DFT results

| Crystal | Space group | Case | Method | Remark | Defect formation energy with E_F halfway between the VBM and CBM [eV] |
|---|---|---|---|---|---|
| C5H5AgClN3O3 | P21212 | V_{O}, 4c site (0.12, 0.91, 0.34), in equilibrium with the host's decomposition products | r²SCAN+rVV10 with HSE06 band edges | further charges may be stable; Its formation energy is below zero at every Fermi level, so either the crystal takes up this defect in bulk, or a competing phase that would limit it isn't listed | -0.80 |